formula & symmetry & system & functional & surface energy γ [J/m²] \\
\hline
Pt4Ag(001) slab & C2/m & 17.9-Å-thick slab & DFT-PBEsol & 2.3 \\
InPO4(100) slab & I-4 & 5.2-Å-thick slab & MACE-MPA-0 (machine-learned potential) & 0.3 \\
CrRh(110) slab & P4/mmm & 11.1-Å-thick slab & MACE-MPA-0 (machine-learned potential) & 2.3 \\
Ti2TaMo3(11-20) slab & P3m1 & 6.8-Å-thick slab & DFT-PBEsol & 2.6 \\